DFT results

amorphous SiO2 film surface with an areal OH density of 4.1/nm², reaction O-H* + Ru(C6H6)(chd) → O-Ru(C6H6)(chd·H)* (Ru(C6H6)(chd) = (benzene)(1,3-cyclohexadiene)ruthenium) at a full inhibitor layer of (dimethylamino)trimethylsilane (bound by SiMe3(NMe2) + H* → SiC3H9* + C2H7N; 2.8 per nm²), cell footprint 1.45 nm², gas pressure set to 10 Pa | transition-state theory on HSE06-D3(BJ)//r2SCAN+rVV10 (remark: not checked against measurements; a spectator ligand has slipped on or left its metal; one patch of a glass that a learned potential made; the product can fall back, so it assumes a further step that takes 1 s; the slab has a lower form; with estimated vibrations) | log10(net TOF / s⁻¹) at 150 °C, without competing reactions -45.8 | log10(net TOF / s⁻¹) at 250 °C, without competing reactions -40.0 | log10(net TOF / s⁻¹) at 350 °C, without competing reactions -36.0